First-principles data

HfAu2Zn, (110) film, about 9 Å thick, with Mn for the outermost Hf | r2SCAN meta-GGA | average DOS within approximately ±0.2 eV of the Fermi level: 0.379 states/eV per atom | spin polarization around the Fermi energy: -14.01 % | maximum spin magnetic moment on a single atom: 4.502 μ_B